First-principles data

- O3 + chlorinated monoclinic HfO2(-111) system with 2.3 terminal and 6.9 bridging Cl per nm², molecular adsorbate, areal density 0.76 nm⁻²: r2SCAN+rVV10 (remark: at best metastable, as a reacted form is lower in r2SCAN+rVV10) shortest nonbonded distance from adsorbate O to surface Cl 3.01 Å, largest change in O-O bond length on adsorption 0.009 Å
- SiPh(OMe)3 adsorbed on Si(100)-(2×1), with one Cl on each dimer atom, molecular adsorbate, areal density 0.42 nm⁻²: r2SCAN+rVV10 shortest nonbonded distance from adsorbate O to surface Cl 3.15 Å